Simulation summary

CsTmMnBr6 (P312) by r2SCAN+U+rVV10 shifted to the HSE06 gap → refractive index at 589 nm (across c) 1.78, refractive index at 589 nm (along c) 1.77